First-principles data

crystal, space group, system, theory, remark, result
a-HfO₂ functionalized with OH at 6.7 groups/nm², -, "C atom (in a molecule with no bond to the surface; bonded to H, N and C; one of 2 alike) of intact adsorbed pyrrole, 0.84 nm⁻² coverage", PBEsol ΔSCF on r²SCAN+rVV10 geometries, "not checked against measurements; one small patch, and a learned potential made the glass", "core-level C 1s binding-energy shift (relative to C bonded to H, N and C in gaseous pyrrole) -0.97 eV"
"ZnO(0001) (wurtzite, hydroxylated, 5.6 bridging OH/nm²)", -, "C atom (in C4H10Al; bonded to 3 H and C; 4.0 Å above the adsorbate-free surface's top heavy atom) of reacted AlEt3 (split into C4H10Al (on O) and C2H5 (on Zn)), 0.92 nm⁻² coverage", PBEsol ΔSCF on r²SCAN+rVV10 geometries, not checked against measurements; the slab has an unscreened polarization field; other products may be lower, C 1s binding energy shift relative to C bonded to 3 H and C in gas-phase AlEt3 -2.34 eV
distorted cubic TaN(100) without adsorbates, -, "C atom (bonded to H, N and 2 C; one of 2 alike) of intact adsorbed SiH3(NiPr2), 0.65 nm⁻² coverage", RPBE ΔSCF on r²SCAN+rVV10 geometries, "not checked against measurements; the thin slab distorts; the surface is metastable, as it has a lower form; the slab is probably too thin, so it may be 0.4 eV off; at best metastable, as a reacted form is lower; the hole is probably overscreened in this small cell", "core-level C 1s binding-energy shift (relative to C bonded to H, N and 2 C in gaseous SiH3(NiPr2), after adding the adsorbate-free surface's work function) -1.52 eV"
bare GaN(101̄0) surface, -, "C atom (in C3H7O; bonded to 3 H and C; C-C 1.53 Å) of reacted iPrOH (split into C3H7O (on Ga) and H (on N)), 1.01 nm⁻² coverage", r²SCAN ΔSCF on r²SCAN+rVV10 geometries, not checked against measurements; other products may be lower, "C 1s core-level shift (CLS) relative to C bonded to 3 H and C in gas-phase iPrOH, averaged over 2 such atoms -1.34 eV; initial-state part of the C 1s shift (relative to C bonded to 3 H and C in gaseous iPrOH, a mean over 2 such atoms) 0.42 eV; final-state (screening) part of the C 1s shift (relative to C bonded to 3 H and C in gaseous iPrOH, a mean over 2 such atoms) -1.76 eV"
SiO2 on the polar faces of 4H-SiC, -, C atom (bonded to 1 C at 1.66 Å and 3 Si at 1.91 to 1.94 Å; bonded to the added C; 6.4 Å into the 4H-SiC from the interface at the Si face (0001) of 4H-SiC) at C on Si's site (charge 0; 5.8 Å into the 4H-SiC from the interface at the Si face (0001) of 4H-SiC) in a stack, HSE06 ΔSCF, atoms' shifts narrowly missed their lab check; one small model of the interface, C 1s binding energy shift with respect to the same atom without the defect 0.68 eV
α-cristobalite SiO₂(101) surface with 4.9 F atoms per nm², -, "C atom (bonded to 3 H and N; C-N 1.45 Å; one of 3 alike) of intact adsorbed Hf(NEtMe)4, 0.61 nm⁻² coverage", HSE06 ΔSCF on r²SCAN+rVV10 geometries, not checked against measurements, "core-level shift of C 1s, referenced to C bonded to 3 H and N in isolated Hf(NEtMe)4, mean of 4 such atoms 0.39 eV"
uncovered (110) face of tantalum, -, "C atom (bonded to 3 H and Si; one of 5 alike) of intact adsorbed SiMe3(NHSiMe3), 0.81 nm⁻² coverage", RPBE ΔSCF on r²SCAN+rVV10 geometries, "not checked against measurements; the hole is probably overscreened in this small cell; a charge-transfer final state, so the main line may lie higher", "core-level C 1s binding-energy shift (relative to C bonded to 3 H and Si in gaseous SiMe3(NHSiMe3), after adding the adsorbate-free surface's work function) 0.27 eV"
gaseous cyclopentadiene (CpH), -, "C atom (bonded to H and 2 C; C-C 1.35 to 1.49 Å; one of 2 alike), free molecule", all-electron r²SCAN ΔSCF on r²SCAN+rVV10 geometries, -, ΔBE(C 1s) vs. gas-phase CH₄ (reference C bonded to 4 H) -0.85 eV
hydroxyl-covered hexagonal La₂O₃(0001) bearing 10.0 OH groups per square nanometer, -, "C atom (in C2H3O2; bonded to 2 O and C) of the adsorbed product of the step OH* + AcOH → OAc* + H2O, 0.83 nm⁻² coverage", PBEsol ΔSCF on r²SCAN+rVV10 geometries, "not checked against measurements; one of several forms of this termination; the surface is metastable, as it has a lower form; the product may have lower forms; a little less sure, as it converged slowly", C 1s binding energy shift relative to C bonded to 2 O and C in gas-phase AcOH -2.67 eV
bare Cu₂O(111) surface, -, "C atom (bonded to 3 H and Si; one of 2 alike) of intact adsorbed SiMe2(NMe2)2, 0.81 nm⁻² coverage", HSE06 ΔSCF on r²SCAN+rVV10 geometries, "not checked against measurements; another termination may be more stable; the surface is metastable, as it has a lower form", C 1s binding energy shift relative to C bonded to 3 H and one Si in gas-phase SiMe2(NMe2)2 0.16 eV
bare β-Si₃N₄ (0001) surface, -, "C atom (in C6H14NSi; bonded to H, N and 2 C; one of 2 alike) of reacted SiH3(NiPr2) (split into C6H14NSi (on N and Si), H (on Si) and 2 × H (on N)), 0.67 nm⁻² coverage", HSE06 ΔSCF on r²SCAN+rVV10 geometries, "not checked against measurements; the surface is metastable, as it has a lower form; other products may be lower", "core-level C 1s binding-energy shift (relative to C bonded to H, N and 2 C in gaseous SiH3(NiPr2)) -0.29 eV"
uncovered (111) face of platinum, -, "C atom (in C2H6N; bonded to 3 H and N; one of 2 alike) of the adsorbed product of the step Hf(NMe2)4 → Hf(NMe2)3* + NMe2*, 0.94 nm⁻² coverage", RPBE ΔSCF on r²SCAN+rVV10 geometries, not checked against measurements; the program warned about the relaxation's electronic state; the product may have lower forms, "core-level C 1s binding-energy shift (relative to C bonded to 3 H and N in gaseous Hf(NMe2)4, a mean over 8 such atoms, after adding the adsorbate-free surface's work function) -0.46 eV"
uncovered (110) face of tungsten, -, "C atom (in C8H23N4Zr; bonded to 3 H and N; one of 7 alike) of reacted Zr(NMe2)4 (split into C8H23N4Zr (on W) and H (on W)), 0.88 nm⁻² coverage", RPBE ΔSCF on r²SCAN+rVV10 geometries, not checked against measurements; other products may be lower, "core-level C 1s binding-energy shift (relative to C bonded to 3 H and N in gaseous Zr(NMe2)4, a mean over 8 such atoms, after adding the adsorbate-free surface's work function) -0.71 eV"
4H-silicon carbide, -, "defect pair of an arsenic-on-silicon substitution and silicon on the carbon site, 4H polytype, charge -1, on the C site with 4 Si at 1.88 to 1.90 Å and the Si site with 4 C at 1.88 to 1.89 Å, atom: C with 3 Si at 1.83 to 1.87 Å and 1 As at 2.06 Å, 2.1 Å from the defect", HSE06 ΔSCF on r²SCAN geometries, such values missed their lab check, C 1s core-level shift relative to the same site in the perfect crystal -1.19 eV; ΔE_B(C 1s) relative to the perfect-crystal C site average -1.16 eV
a-Ta₂O₅ functionalized with OH at 4.7 groups/nm², -, "C atom (in C6H15O3Ti; bonded to H, O and 2 C; one of 2 alike) of the adsorbed product of the step O-Ti(OiPr)3* + H2O → O-Ti(OH)(OiPr)2* + iPrOH (earlier: Ti(OiPr)4 binds at O-H and loses OiPr as iPrOH), 0.79 nm⁻² coverage", PBEsol ΔSCF on r²SCAN+rVV10 geometries, "not checked against measurements; one small patch, and a learned potential made the glass; the surface is metastable, as it has a lower form; the product may have lower forms", "core-level C 1s binding-energy shift (relative to C bonded to H, O and 2 C in gaseous Ti(OiPr)4) -0.95 eV"
TiN(111) with a complete NH monolayer at the would-be N positions, -, "C atom (in CO2; bonded to 2 O, and to N of the surface) of reacted CO2 (turned into CHNO2 (with NH from the slab, on Ti)), 1.08 nm⁻² coverage", RPBE ΔSCF on r²SCAN+rVV10 geometries, not checked against measurements; an idealized termination; other products may be lower, shift in C 1s core ionisation energy (binding energy plus adsorbate-free surface work function) relative to carbon attached to 2 O in CO₂ gas -7.09 eV
hydroxyl-terminated MgO(111) with 13.1 bridging OH groups per square nanometer, -, "C atom (bonded to 3 H and N; C-N 1.44 Å; one of 2 alike) of intact adsorbed Hf(NMe2)4, 1.09 nm⁻² coverage", HSE06 ΔSCF on r²SCAN+rVV10 geometries, not checked against measurements, "carbon 1s core-electron binding-energy shift relative to C bonded to 3 H and N in gaseous Hf(NMe2)4, averaged over 8 such atoms -2.43 eV"
pristine p(2×2)-reconstructed Ge(100) with buckled dimers, -, "C atom (bonded to 3 H and C; one of 3 alike) of intact adsorbed dicobalt hexacarbonyl tert-butylacetylene, 0.78 nm⁻² coverage", r²SCAN ΔSCF on r²SCAN+rVV10 geometries, "not checked against measurements; partly dissociated, with a bond stretched by over 18%", core-level C 1s binding-energy shift (relative to C bonded to 3 H and C in gaseous CCTBA) -1.64 eV; initial-state part of the C 1s shift (relative to C bonded to 3 H and C in gaseous CCTBA) -0.09 eV; final-state (screening) part of the C 1s shift (relative to C bonded to 3 H and C in gaseous CCTBA) -1.55 eV
Ru(0001) with 1 ML of H in fcc sites, -, "C atom (in C8H22N2Si; bonded to 3 C and N; C-C 1.52 to 1.53 Å, C-N 1.54 Å) of reacted SiH2(NHtBu)2 (turned into C8H23N2Si (with H from the slab, on Ru)), 0.63 nm⁻² coverage", r²SCAN ΔSCF on r²SCAN+rVV10 geometries, "not checked against measurements; other products may be lower; the hole is probably overscreened in this small cell; a charge-transfer final state, so the main line may lie higher", "core-level C 1s binding-energy shift (relative to C bonded to N and 3 C in gaseous SiH2(NHtBu)2, after adding the adsorbate-free surface's work function) 0.88 eV; final-state (screening) part of the C 1s shift (relative to C bonded to N and 3 C in gaseous SiH2(NHtBu)2, after adding the adsorbate-free surface's work function) -1.55 eV"
bare C54-TiSi2(001), -, "C atom (bonded to O and Mo; one of 3 alike) of intact adsorbed Mo(CO)6, coverage 0.64 per nm²", PBEsol ΔSCF on r²SCAN+rVV10 geometries, "not checked against measurements; the thin slab distorts; the surface is metastable, as it has a lower form; at best metastable, as a reacted form is lower", C 1s core-level shift (work function of the adsorbate-free surface added) with respect to C bound to O and Mo in gaseous molybdenum hexacarbonyl -3.43 eV
"hydroxylated monoclinic ZrO2(-111), with 4.5 bridging OH per nm²", -, "C atom (bonded to H and 2 C; one of 5 alike) of intact adsorbed PhSH, coverage 0.75 per nm²", HSE06 ΔSCF on r²SCAN+rVV10 geometries, "not checked against measurements; at best metastable, as a reacted form is lower", "core-level C 1s binding-energy shift (relative to C bonded to H and 2 C in gaseous PhSH, a mean over 5 such atoms) -0.58 eV"
"(100)-oriented Si₀.₅Ge₀.₅ with a bare surface (tilted dimers, p(2×2) superstructure)", -, "C atom (bonded to H, 2 C and Ru; one of 8 alike) of intact adsorbed RuCp2, 0.82 nm⁻² coverage", PBEsol ΔSCF on r²SCAN+rVV10 geometries, "not checked against measurements; one random arrangement of the alloy; partly dissociated, with a bond stretched by over 18%; less sure, as electrons probably drifted into a level that the hole pulls down", "core-level C 1s binding-energy shift (relative to C bonded to H, 2 C and Ru in gaseous RuCp2) -0.15 eV"
C, Fd-3m, "S on C's site next to interstitial C, charge +2, atom: C with 3 C at 1.31 to 1.50 Å and 1 S at 1.73 Å, part of the defect", PBEsol ΔSCF on r²SCAN geometries, such values missed their lab check; one k-point can split like atoms by about 0.3 eV, binding-energy shift of the C 1s photoemission peak from its position in the defect-free material 0.31 eV
amorphous InGaZnO4 with 6.9 OH per nm², -, "C atom (in C6H15O3Ti; bonded to H, O and 2 C; one of 2 alike) of the adsorbed product of the step O-Ti(OiPr)3* + H2O → O-Ti(OH)(OiPr)2* + iPrOH (earlier: Ti(OiPr)4 binds at O-H and loses OiPr as iPrOH), coverage 0.86 per nm²", HSE06 ΔSCF on r²SCAN+rVV10 geometries, "not checked against measurements; one small patch, and a learned potential made the glass; the surface is metastable, as it has a lower form; the product may have lower forms", "core-level C 1s binding-energy shift (relative to C bonded to H, O and 2 C in gaseous Ti(OiPr)4) -0.35 eV"